DFT results

| Crystal | Space group | Case | Functional | Energy relative to the unstrained cell [meV/atom] | Mean in-plane stress, positive in tension [GPa] |
|---|---|---|---|---|---|
| InAlP₂ | #115 | +1.5% (100) biaxial strain | r²SCAN | 5.084 | 2.331 |